- w-Al₀.₆₇Sc₀.₃₃N:Ga with Ga at 16.7% of cation sites, (0001) film at -3% biaxial strain, one quasi-random Al24Sc16Ga8N48 cell, uniform polarization reversal through the layered hexagonal structure: r2SCAN meta-GGA (remark: not checked against measurements) energy barrier for polarization reversal 497.4 meV per formula unit, E_reversed − E_initial (dopants fixed in place) 1.3 meV per formula unit
- wurtzite AlN with La on 8.33% of the cation sites, (0001) film at 0% biaxial strain, one quasi-random Al44La4N48 cell, uniform polarization reversal through the layered hexagonal structure: r²SCAN+rVV10 (remark: not checked against measurements) energy barrier for polarization reversal 446.0 meV per formula unit, E_reversed − E_initial (dopants fixed in place) 1.0 meV per formula unit, spontaneous polarisation along c, taken as half the switched charge 127.2 μC cm⁻²
- polar Pca2₁ HfO₂ containing Cd on 9.38% of cation sites together with compensating O-site vacancies on 4.69% of O sites, stress-free, one quasi-random Hf29Cd3O61 cell, lowest unconstrained path found for polarization reversal in 32 formula units: r²SCAN+rVV10 (remark: not checked against measurements; the saddle is unconfirmed) energy barrier for polarization reversal 45.7 meV per formula unit
- w-ZnO:Mg with Mg at 16.7% of cation sites, (0001) film at +1% biaxial strain, one quasi-random Zn40Mg8O48 cell, uniform polarization reversal through the layered hexagonal structure: DFT-LDA (remark: not checked against measurements) energy barrier for polarization reversal 185.6 meV per formula unit, E_reversed − E_initial (dopants fixed in place) -0.1 meV per formula unit
- polar o-phase Hf₀.₅Zr₀.₅O₂ (Pca2_1) doped with Y on 6.25% of cation sites, with 1.56% of the O sites vacant for charge compensation and a further 1.56% vacant uncompensated, stress-free, one quasi-random Hf15Zr15Y2O62 cell, uniform polarization reversal with oxygen crossing the cation planes, through Pbcm: DFT (PBEsol) (remark: not checked against measurements) energy barrier for polarization reversal 152.8 meV per formula unit, E_reversed − E_initial (dopants fixed in place) 9.1 meV per formula unit, spontaneous polarisation along c, taken as half the switched charge 66.1 μC cm⁻²
- wurtzite-type AlN with boron on 25% of the cation sites, segregated to every second (0001) plane, stress-free, Al36B12N48 cell, lowest unconstrained path found for polarization reversal in 48 formula units: DFT-LDA (remark: not checked against measurements) energy barrier for polarization reversal 87.4 meV per formula unit
- polar Pca2₁ Hf₀.₅Zr₀.₅O₂ containing Zn on 6.25% of cation sites together with compensating O-site vacancies on 3.12% of O sites, stress-free, one quasi-random Hf15Zr15Zn2O62 cell, uniform polarization reversal through the tetragonal structure: HSE06 on r²SCAN+rVV10 geometries (remark: not checked against measurements) energy barrier for polarization reversal 36.8 meV per formula unit
- wurtzite-type AlN with scandium on 41.7% of the cation sites, segregated to every second (0001) plane, stress-free, Al28Sc20N48 cell, uniform polarization reversal through the layered hexagonal structure: r2SCAN meta-GGA (remark: not checked against measurements) energy barrier for polarization reversal 93.0 meV per formula unit, E_reversed − E_initial (dopants fixed in place) 0.0 meV per formula unit